formula, system, theory, remark, initial-state O 1s binding-energy shift (relative to its element's mean in the defect-free film) [eV], initial-state O 1s binding-energy shift (relative to the same atom without the defect) [eV]
amorphous phase of In-Ga-Zn-O with 1:4:1 cation stoichiometry, "O atom (bonded to 1 In and 2 Ga; 3.15 Å from the defect) at an O vacancy (charge +2; the missing O was bonded to 1 In and 2 Ga; nearest metals Ga at 1.7 Å, Ga at 2.1 Å, In at 2.8 Å, Zn at 3.0 Å and Ga at 3.4 Å)", r2SCAN, "not checked against measurements; a learned potential made the glass; without the cell's charged background, about 0.2 eV higher per unit of positive charge; with the core hole its sign may differ", 0.45, -0.09
amorphous InGaZnO4, "O atom (bonded to 3 In; 3.02 Å from the defect) at an O vacancy holding two H (charge 0; as two H on metals; the missing O was bonded to 1 In, 1 Ga and 1 Zn; nearest metals Ga at 1.9 Å, Zn at 2.3 Å, In at 2.5 Å, Ga at 2.8 Å and Ga at 3.1 Å)", r2SCAN, not checked against measurements; a learned potential made the glass; includes a lasting rearrangement of the glass; with the core hole its sign may differ, -0.91, -0.03
amorphous phase of In-Ga-Zn-O with 2:1:1 cation stoichiometry, "O atom (bonded to 2 In and 2 Zn; 3.06 Å from the defect) at an O vacancy (charge 0; the missing O was bonded to 1 In, 1 Ga and 1 Zn; nearest metals Ga at 1.5 Å, In at 1.7 Å, Zn at 2.0 Å, Ga at 3.1 Å and Zn at 3.5 Å)", r2SCAN, not checked against measurements; a learned potential made the glass; with the core hole its sign may differ, 0.27, -0.11
amorphous phase of In-Ga-Zn-O with 1:2:1 cation stoichiometry, "O atom (bonded to 1 In, 1 Ga and 1 Zn; 2.81 Å from the defect) at an O vacancy holding one H (charge +1; as H on metal; the missing O was bonded to 3 Ga; nearest metals Ga at 1.9 Å, Ga at 2.3 Å, Ga at 2.3 Å, Zn at 2.5 Å and Ga at 3.4 Å)", r2SCAN, "not checked against measurements; a learned potential made the glass; without the cell's charged background, about 0.2 eV higher per unit of positive charge; with the core hole its sign may differ", -0.75, -0.04
amorphous phase of In-Ga-Zn-O with 3:1:2 cation stoichiometry, "O atom (bonded to 1 In and 3 Zn; to 1 In and 2 Zn without the defect; 3.75 Å from the defect) at interstitial H (charge +1; as a hydroxyl; nearest metals Zn at 2.4 Å, In at 2.5 Å, Ga at 2.6 Å, Ga at 2.9 Å and In at 2.9 Å)", r2SCAN, "not checked against measurements; a learned potential made the glass; includes a lasting rearrangement of the glass; without the cell's charged background, about 0.2 eV higher per unit of positive charge; with the core hole its sign may differ", 0.01, 0.15
non-crystalline In-Ga oxide of metal composition In:Ga = 1:2, "O atom (bonded to 3 Ga; 2.84 Å from the defect) at an O vacancy holding one H (charge -1; as H on metal; the missing O was bonded to 2 In and 1 Ga; nearest metals Ga at 1.5 Å, In at 2.0 Å, In at 2.4 Å, Ga at 3.0 Å and Ga at 3.4 Å)", r2SCAN, "not checked against measurements; a learned potential made the glass; metals trap two of the electrons, and in HSE06 such forms are almost never as stable as charge +1; without the cell's charged background, about 0.2 eV higher per unit of positive charge; with the core hole its sign may differ", 0.68, 0.07
amorphous Ga-Zn oxide (Ga:Zn = 1:1), "O atom (bonded to 1 Ga and 3 Zn; 3.04 Å from the defect) at interstitial H (charge -1; as H on metal; nearest metals Zn at 1.7 Å, Zn at 1.9 Å, Zn at 2.3 Å, Zn at 2.8 Å and Zn at 3.0 Å)", r2SCAN, "not checked against measurements; a learned potential made the glass; usually not the lowest form at this charge; includes a lasting rearrangement of the glass; without the cell's charged background, about 0.2 eV higher per unit of positive charge; with the core hole its sign may differ", 0.14, -0.01
non-crystalline In-Zn oxide of metal composition In:Zn = 1:3, "O atom (bonded to 3 In and 1 Zn; 2.41 Å from the defect) at an O vacancy holding two H (charge +2; as one H on metal and a hydroxyl; the missing O was bonded to 1 In and 3 Zn; nearest metals Zn at 2.0 Å, Zn at 2.3 Å, Zn at 2.4 Å, In at 2.4 Å and Zn at 3.2 Å)", r2SCAN, "not checked against measurements; a learned potential made the glass; without the cell's charged background, about 0.2 eV higher per unit of positive charge; with the core hole its sign may differ", -0.14, 0.18
amorphous In-Ga-Zn oxide (In:Ga:Zn = 3:1:1), "O atom (bonded to 2 In, 1 Ga and 1 Zn; 3.69 Å from the defect) at an O vacancy (charge 0; the missing O was bonded to 2 In, 1 Ga and 1 Zn; nearest metals In at 1.4 Å, Ga at 1.7 Å, Zn at 2.5 Å, In at 2.5 Å and In at 3.7 Å)", r2SCAN, not checked against measurements; a learned potential made the glass; with the core hole its sign may differ, 0.33, 0.10
amorphous In-Ga-Zn oxide (In:Ga:Zn = 1:3:2), "O atom (bonded to 1 In, 1 Ga and 1 Zn; 3.57 Å from the defect) at interstitial H (charge -1; as H on metal; nearest metals Zn at 1.7 Å, Zn at 2.1 Å, Ga at 2.5 Å, In at 3.2 Å and Zn at 3.4 Å)", r2SCAN, "not checked against measurements; a learned potential made the glass; usually not the lowest form at this charge; without the cell's charged background, about 0.2 eV higher per unit of positive charge; with the core hole its sign may differ", -0.21, 0.07
amorphous phase of In-Ga-Zn-O with 10:1:1 cation stoichiometry, "O atom (bonded to 3 In; 3.70 Å from the defect) at an O vacancy holding two H (charge +2; as one H on metal and a hydroxyl; the missing O was bonded to 2 In, 1 Ga and 1 Zn; nearest metals In at 2.1 Å, Zn at 2.2 Å, In at 2.2 Å, Ga at 2.4 Å and Ga at 3.7 Å)", r2SCAN, "not checked against measurements; a learned potential made the glass; without the cell's charged background, about 0.2 eV higher per unit of positive charge; with the core hole its sign may differ", -0.22, 0.19
amorphous phase of In-Ga-Zn-O with 4:2:3 cation stoichiometry, "O atom (bonded to 3 In and 1 Ga; 2.78 Å from the defect) at interstitial H (charge -1; as a hydroxyl; nearest metals Zn at 2.4 Å, Ga at 2.5 Å, Zn at 3.0 Å, In at 3.2 Å and Ga at 3.3 Å)", r2SCAN, "not checked against measurements; a learned potential made the glass; it may ionize in a larger cell; metals trap two of the electrons, and in HSE06 such forms are almost never as stable as charge +1; includes a lasting rearrangement of the glass; without the cell's charged background, about 0.2 eV higher per unit of positive charge; with the core hole its sign may differ", 0.14, -0.13
amorphous phase of In-Ga-Zn-O with 5:1:6 cation stoichiometry, "O atom (bonded to 2 In, 1 Ga and 1 Zn; to 1 In, 1 Ga and 1 Zn without the defect; 2.73 Å from the defect) at an O vacancy holding one H (charge -1; as H on metal; the missing O was bonded to 1 In, 1 Ga and 2 Zn; nearest metals Zn at 2.0 Å, In at 2.1 Å, Zn at 2.3 Å, Ga at 2.4 Å and Zn at 2.9 Å)", r2SCAN, "not checked against measurements; a learned potential made the glass; it may ionize in a larger cell; metals trap two of the electrons, and in HSE06 such forms are almost never as stable as charge +1; without the cell's charged background, about 0.2 eV higher per unit of positive charge; with the core hole its sign may differ", -0.10, 0.10
amorphous phase of In-Ga-Zn-O with 1:1:4 cation stoichiometry, "O atom (bonded to 1 In, 1 Ga and 1 Zn; to 1 In, 2 Ga and 1 Zn without the defect; 3.97 Å from the defect) at interstitial H (charge -1; as a hydroxyl; nearest metals Ga at 2.4 Å, Zn at 2.5 Å, Zn at 2.6 Å, Ga at 2.8 Å and Ga at 3.0 Å)", r2SCAN, "not checked against measurements; a learned potential made the glass; it may ionize in a larger cell; metals trap two of the electrons, and in HSE06 such forms are almost never as stable as charge +1; without the cell's charged background, about 0.2 eV higher per unit of positive charge; with the core hole its sign may differ", 0.17, -0.09
non-crystalline Ga-Zn oxide of metal composition Ga:Zn = 1:2, "O atom (bonded to 2 Ga and 1 Zn; 3.39 Å from the defect) at interstitial H (charge -1; as H on metal; nearest metals Zn at 1.6 Å, Zn at 1.8 Å, Zn at 2.8 Å, Zn at 3.2 Å and Ga at 3.3 Å)", r2SCAN, "not checked against measurements; a learned potential made the glass; usually not the lowest form at this charge; includes a lasting rearrangement of the glass; without the cell's charged background, about 0.2 eV higher per unit of positive charge; with the core hole its sign may differ", 0.17, -0.36
amorphous phase of In-Ga-Zn-O with 1:1:2 cation stoichiometry, "O atom (bonded to 1 In, 1 Ga and 1 Zn; 2.73 Å from the defect) at interstitial H (charge -1; as H on metal; nearest metals Ga at 1.6 Å, Ga at 2.4 Å, In at 2.4 Å, Zn at 2.5 Å and Zn at 3.2 Å)", r2SCAN, "not checked against measurements; a learned potential made the glass; usually not the lowest form at this charge; without the cell's charged background, about 0.2 eV higher per unit of positive charge; with the core hole its sign may differ", -0.56, 0.14